Calculated properties

the reaction CH2C(O)CHCCHC* → CCHCCHCO* + CH2* on Rh(111)
functional: r²SCAN+rVV10//rev-vdW-DF2
remark: the same calculation in rev-vdW-DF2 missed its lab check; the slab's lower magnetic state isn't used
activation barrier from the adsorbed reactant: 1.23 eV

aqueous species In(NCS)(H2O)5²⁺, octahedral, singlet, ligand bound by 1 N; ligand, in any protonation state: thiocyanate
functional: B3LYP-D4/C-PCM with no outer waters
highest harmonic wavenumber: 3796 cm-1

aqueous cleavage of the Si-H bond of SiH(SiH3)2-H (a cluster model of silicon) by HF with acetic acid, reactants plus 3 explicit H2O, preformed etchant complex conc. 1 M, associative mechanism
functional: LC-ωPBE-D3(BJ)/SMD//B3LYP-D4
remark: this method missed its lab check; in ωB97M-V/SMD it lies below a neighboring minimum, so is no barrier from that side
Gibbs energy of the first transition state relative to the separated reactants (Si-F forms and 3 H transfers, 25 °C): 81.0 kJ/mol
Gibbs energy of the second transition state relative to the separated reactants (Si-H breaks and 2 H transfers, 25 °C): 81.0 kJ/mol

polar orthorhombic (Pca21) HfO2 with La on 6.25% of the cation sites and compensating vacancies on 1.56% of the O sites, (111) film at +2% biaxial strain, one quasi-random Hf30La2O63 cell
functional: r²SCAN+rVV10
volume per cation site: 34.55 Å³
mean polar displacement of the anions from their fluorite sites: 0.255 Å
mean in-plane stress (positive if tensile): 6.4 GPa

H interstitial in amorphous In-Ga-Zn-O (In:Ga:Zn = 4:2:3), H attached to both Zn (1.76 Å) and In (1.87 Å), 2.61 Å from the closest O, charge state q = -1
functional: r2SCAN
remark: a learned potential made the glass; this method's wavenumbers just missed their lab check
highest harmonic wavenumber of H: 1560 cm-1
Bader charge of H: -0.45 e

amorphous InGaZnO4 (cooled at 3 K/ps), In atom (with a share of the trapped electrons; neighbours O at 2.13, 2.14, 2.16, 2.32 and 2.38 Å; nearest metal In at 2.95 Å; 2.51 Å from the defect) at interstitial H (charge -1; as a hydroxyl; nearest metals In at 2.5 Å, Zn at 2.6 Å, In at 2.6 Å, Ga at 2.8 Å and Zn at 2.8 Å)
functional: LAK ΔSCF on r²SCAN geometries
remark: not checked against measurements; a learned potential made the glass; it may ionize in a larger cell; metals trap two of the electrons, and in HSE06 such forms are almost never as stable as charge +1; without the cell's charged background, about 0.2 eV higher per unit of positive charge
core-level In 3d binding-energy shift (relative to its element's mean in the defect-free film): -0.32 eV

gas-phase reaction Si(CH3)3(NHSi(CH3)3) + C6H5OH → Si(CH3)3(OC6H5) + Si(CH3)3(NH2), second reactant: a molecular model of a phenolic hydroxyl; surface modeled: an oxidised carbon mask, or a resist
functional: ωB97X-D3(BJ)
Si-O distance (new bond in the first product): 1.67 Å
Si-O Mayer bond order (new bond in the first product): 1.07
Hirshfeld charge on the Si in the first product: 0.44 e
H-N distance (new bond in the second product): 1.01 Å
H-N Mayer bond order (new bond in the second product): 0.95

gas-phase reaction IrCp(C2H4)2 + NH3 → Ir(NH2)(C2H4)2 + CpH
functional: ωB97M(2)//PBE0-D3(BJ)
remark: not checked against measurements
reaction enthalpy at 298 K: 245.6 kJ/mol

p(2×2)-reconstructed clean Si(100) with buckled dimers, one impact of a neutral 35 eV Ar atom, incident along the normal, on a line that passes 1.79 Å from Si at the top and 0.84 Å from Si 1.4 Å below the top, slab at 0 K
functional: r²SCAN+rVV10 on r²SCAN geometries
remark: not checked against measurements; one trajectory, not a mean
lasting energy change (of the relaxed slab and whatever left it, at rest, over the untouched slab and the free projectile): 5.68 eV

non-crystalline Zn2SiO4, reaction Zn-O + H2O → Zn-OH + H-O of one molecule with one Zn-O bond, for a single typical 1.9 Å bond, target Zn 4-fold coordinated by O, leaving O attached to 1 Si and 2 Zn at 113° and 119° to the bond
functional: r²SCAN+rVV10
remark: barely checked against measurements; a learned potential made the glass; other bonds change too; probably about 0.2 eV too low, to judge by coupled cluster on molecules; the search is unsure in glasses with a metal; includes the molecule's move from another atom, where it may react more easily; the attacked bond doesn't fully break; a higher saddle may lie on the way
activation barrier (from the molecule's lowest state beside the bond): 1.25 eV

trigonal Ta2N [P-31m], fluorine trapped by the nitrogen vacancy, symmetry-distinct N site of lowest energy, 4 F–Ta and 2 F–N contacts
functional: r2SCAN
Bader charge of F: -0.85 e
Bader volume of F: 7.8 Å³

Mo [Im-3m], free-standing 2.37 nm thick (100) film, 15 atomic layers
functional: PBEsol on rescaled r²SCAN geometries
density of states at the Fermi level: 0.650 states/(eV atom)

the reaction Ru(chd)(CO)2* → Ru(chd)(CO)* + CO* on Ru(10-15), chd: 1,3-cyclohexadiene
functional: rev-vdW-DF2
remark: this method missed its lab check
activation barrier from the adsorbed reactant: 0.10 eV

non-crystalline Ta2O5 with 4.7 surface OH groups per square nanometer, tetrakis(dimethylamido)hafnium adsorbed on a full inhibitor layer of aniline (bound by aniline + OH* → C6H6N* + H2O; 3.9 per nm²), cell footprint 1.27 nm², gas pressure set to 10 Pa
functional: transition-state theory on ωB97M-V//r²SCAN+rVV10
remark: not checked against measurements; one patch of a glass that a learned potential made; the slab has a lower form; with estimated vibrations
log10 of the equilibrium fractional coverage by the intact molecule, ignoring reactions (250 °C): -7.7

Ru–I pair (neutral atoms, isolated), lowest electronic state found, relative to the separated-atom limit
functional: scalar-relativistic Hartree-Fock
remark: not checked against measurements
interaction energy (2.4 Å apart): -1.258 eV

amorphous Si36F8O68 representing fluorosilicate glass (SiOF) with 7 at.% F, reaction Si-F + HF → Si-F + HF of one molecule with one Si-F bond, one representative site, reacting bond 1.58 Å, attacked Si coordinated by F (1.58 Å) and 3 O (1.60, 1.61, 1.61 Å), leaving F by 1 Si
functional: r²SCAN+rVV10
remark: barely checked against measurements; the glass is a bond-switching model; probably about 0.2 eV too low, to judge by coupled cluster on molecules
transition-state energy (relative to the free gas and the empty glass): 1.10 eV
activation barrier (from the molecule's lowest state beside the bond): 1.53 eV

Al(N(CH3)2)F adsorbate on the IrAl(110) slab with a terminating layer of Al and Ir
functional: rev-vdW-DF2
shortest bond from adsorbate Al to surface Ir: 2.54 Å
shortest bond from adsorbate Al to surface Al: 2.70 Å
shortest bond from adsorbate N to surface Al: 2.03 Å
Al-N bond length within the adsorbate: 1.93 Å
C-N bond length within the adsorbate: 1.48 Å
Al-F bond length within the adsorbate: 1.68 Å

gaseous TeHCl⁻, doublet, anion of: chlorohydridotellurium
functional: ωB97X-D3(BJ)
Hirshfeld charge on the Te atom: -0.35 e
Hirshfeld charge on the H atom: -0.03 e
Hirshfeld charge on the Cl atom: -0.61 e
Hirshfeld spin population on the Te atom: 0.73
Hirshfeld spin population on the H atom: 0.01
Hirshfeld spin population on the Cl atom: 0.26

antipolar Pbca phase of Hf0.5Zr0.5O2 with 6.25% Ge substitution on the cation sublattice, Hf15Zr15Ge2O64 SQS supercell, one configuration, matched to the polar phase's (111) plane at 0% biaxial strain, own lowest-energy orientation
functional: r²SCAN+rVV10
effective coordination number of O: 3.4
mean bond length of O: 2.126 Å

vacuum-separated Hf0.5Zr0.5O2 (100) slab containing 6 cation planes and constructed from the antipolar orthorhombic structure (space group Pbca), Miller indices referred to a 10.0 × 5.2 × 5.1 Å cell, alternating Hf and Zr planes, 1 H2O adsorbed per 27 Å² cell on each surface
functional: r²SCAN on r²SCAN+rVV10 geometries
remark: the same calculation in r2SCAN+rVV10 missed its lab check
surface energy (mean of both faces, relative to the crystal and free H2O at 0 K): 0.84 J/m²
energy change from the bare film (per H2O taken up, negative if favorable): -1.889 eV

non-crystalline Si4O5N2, one CH4 molecule, at one cell's limiting aperture, a ring window of 6 Si, 3 N and 3 O atoms, centered 1.97 Å from the closest atom of the undeformed glass, nearest contact H–O 1.89 Å
functional: r²SCAN+rVV10
remark: not checked against measurements; a learned potential made the glass
barrier to permeation (highest point of the easiest path through the glass, relative to the free gas): 2.32 eV
barrier to diffusion (highest point of the easiest path through the glass, relative to the lowest site): 2.64 eV
zero-point correction to the barrier to permeation: 0.17 eV

non-crystalline Si3N4, reaction Si-N + NH3 → Si-NH2 + H-N of one molecule with one Si-N bond, single typical site: bond length 1.84 Å, Si under attack with 4 N neighbors, departing N with 3 Si neighbors and angles to the bond of 102° and 118°
functional: PBE0-D3(BJ) on r²SCAN+rVV10 geometries
remark: a learned potential made the glass; the molecule is no longer intact at the start
calculated gap of the cell at Γ (with the molecule beside it, before it reacts): 4.89 eV

ZnO [P63mc], Te on O's site at the I2 stacking fault on (0001), charge 0
functional: r2SCAN
Bader charge of Te (on the site nearest the fault plane): -0.64 e
distance from Te to its nearest atom (on the site nearest the fault plane): 2.469 Å
Bader charge of Te (far from the fault): -0.66 e
distance from Te to its nearest atom (far from the fault): 2.473 Å
relaxation volume (far from the fault): 21.0 Å³

Br–Sn pair (neutral atoms, isolated), μ < 0 if Sn is δ−, lowest-energy electronic solution found
functional: scalar-relativistic r²SCAN
dipole moment (0.7 Å apart): -3.13 D
dipole moment (0.8 Å apart): -2.98 D
dipole moment (0.9 Å apart): -2.50 D
dipole moment (1 Å apart): -2.39 D
dipole moment (1.1 Å apart): -2.47 D
dipole moment (1.2 Å apart): -2.59 D

D022-TiGa3 [I4/mmm]
functional: RPBE + Boltzmann transport
remark: the same calculation in r2SCAN missed its lab check
electron mean free path at 295 K, as ρλ over the phonon-limited resistivity (along a): 10.8 nm
electron mean free path at 295 K, as ρλ over the phonon-limited resistivity (along c): 10.6 nm
current-weighted electron mean free path at 295 K (along a): 11.5 nm
current-weighted electron mean free path at 295 K (along c): 11.0 nm

periodic (100) heterostructure of rutile-structured TiO2 and HfO2, 1 and 1 cation planes in turn, stress-free, space group Cmm2, the ideal rutile cell's axes, single domain at 0 K and fixed strain
functional: r²SCAN+rVV10 with PBEsol's Born charges and ε∞
remark: this method missed its lab check; the cell is polar, so this may be a frozen ferroelectric's response; undoped rutile TiO2 comes out much too soft
lowest principal static permittivity: 30.3
middle principal static permittivity: 34.0
highest principal static permittivity: 38.4

complex formed between Al(CH3)2Cl and OH prior to the gas-phase abstraction yielding Al(CH2)(CH3)Cl and H2O, S = 1/2
functional: r²SCAN-D4//ωB97X-D3(BJ)
remark: not checked against measurements
enthalpy at 298 K relative to the separated reactants: -236.5 kJ/mol

step-and-terrace 4H-SiC(0001) surface, H-covered, with a step height of one bilayer, reaction SiHCl(g) + H* → SiH2Cl* (insertion in a surface bond) at a surface C atom at a step's edge, periodic surface cell, 2.62 nm²
functional: RPBE//r²SCAN+rVV10
remark: not checked against measurements
activation barrier (from the adsorbed state): 1.67 eV
transition-state energy (relative to the separated reactants): 1.50 eV
reverse barrier: 2.51 eV

bilayer of α-In2Se3 (fourfold side down) in AbBcA AbBcA stacking, stacking written from the bottom layer up, anion sites capitalized
functional: HSE06-D3(BJ) on r²SCAN+rVV10 geometries
remark: not checked against measurements; a layer's own planes slip at some shifts, so it may keep its form only by symmetry; sensitive to the layer spacing, which this method didn't relax
energy relative to AbBcA BcCaB stacking: 157.18 meV per unit cell

a-InGaZnO (In:Ga:Zn = 2:1:1), O atom (bonded to 4 In; 3.87 Å from the defect) at interstitial H (charge -1; as a hydroxyl; nearest metals Ga at 2.4 Å, In at 2.7 Å, In at 2.7 Å, In at 2.8 Å and In at 2.8 Å)
functional: r2SCAN
remark: not checked against measurements; a learned potential made the glass; metals trap two of the electrons, and in HSE06 such forms are almost never as stable as charge +1; without the cell's charged background, about 0.2 eV higher per unit of positive charge; with the core hole its sign may differ
initial-state O 1s binding-energy shift (relative to its element's mean in the defect-free film): 0.11 eV
initial-state O 1s binding-energy shift (relative to the same atom without the defect): -0.29 eV

vacancy-compensated Ba-doped ZrO2 (monoclinic, P21/c) with 3.12% Ba on cation sites and 1.56% vacancies on O sites, Zr31BaO63 SQS supercell, one configuration, matched to the polar phase's (111) plane at +2% biaxial strain, own lowest-energy orientation
functional: LDA
remark: not checked against measurements
energy relative to the polar Pca21 film: -10.2 meV per formula unit

layered hexagonal (held flat) AlN with Sc on 16.7% of the cation sites, clamped to the wurtzite phase's (0001) plane at +2% biaxial strain, one quasi-random Al40Sc8N48 cell
functional: r²SCAN+rVV10
volume per cation site: 19.82 Å³
c/a ratio: 1.341
mean in-plane stress (positive if tensile): -17.6 GPa